DFT results

Crystal; Symmetry; Case; Method; Average DOS within approximately ±0.4 eV of the Fermi level [states/eV per atom]
Ti2TaMoC4; Cm; -; LAK; 0.330
Ti2TaNbAl12; Pmmm; neutral Ta-on-Al antisite (site 1 of 6), 32-atom cell; optB88-vdW; 0.328
WC-type tantalum carbide; -; Mo_Ta, site fraction 1/18; r2SCAN meta-GGA; 0.677
Co4NiSi10; C2/m; Pt_Co (site 2 of 2), dopant: Pt, 25%; DFT (PBE); 0.246
bcc tantalum; -; Mo_Ta, dopant: Mo, 12.5%; PW91; 1.220
Ga3AlN3As; P3m1; -; DFT (PBE); 0.143
Zr2InC MAX phase; -; Cd_In, site fraction 1/8; DFT-LDA; 0.404
La4Mg3Zn; Im-3m; -; PW91; 1.021
ScNbInC; P63mc; -; DFT-LDA; 0.397
MoZrS4; P-6m2; -; rev-vdW-DF2; 0.190
HfTiTe4; P-3m1; Nb_Hf, site fraction 1/4; PBE+D3(BJ); 0.441
SnGe4; Imm2; As_Ge (site 5 of 5), dopant: As, 12.5%; DFT (PBEsol); 0.202